First-principles data

r2SCAN meta-GGA run on oxygen vacancy near the GeO₂/Ge(001) interface, distance to interface 2 = 4.9 Å, in a-GeO₂, Ge coordination number 2 (remark: one site in one model; shallow levels aren't counted) finished: stable charge state throughout the Ge band gap = 0.00 e